First-principles data

CuSnO2 (P4mm), sheet, 1 layer; PBE+D3 (remark: doubtful); work function Φ 5.2 eV